HSE run on trigonal Mg2SeTe (No. 156) finished: volume = 29.9 Å³ per atom
r2SCAN+rVV10 run on orthorhombic OsTi3 (No. 71) finished: volume = 15.6 Å³ per atom
PET-OMAD-S (machine-learned potential) run on Y2Ag2Se3S (Cm) finished: volume = 24.2 Å³ per atom
DFT-LDA run on CoRh4Ti5 (P4/mmm) finished: volume = 13.8 Å³ per atom